Formula  Case  Theory  Remark  Harmonic wavenumber [cm-1]
low-cristobalite SiO2(101) (single-silanol coverage: 4.9 nm⁻²)  band of the torsion of OH bonded to Si (mixed with the C-C stretch of CH3 bonded to C; one mode per cell) at the reacting site after the step O-HfCl3* + tBuOH → O-HfCl2(OtBu)* + HCl (earlier: HfCl4 binds at O-H and loses Cl as HCl), cell area 1.6 nm²  DFT-PBEsol  such values missed their lab check in r2SCAN+rVV10; the product may have lower forms  839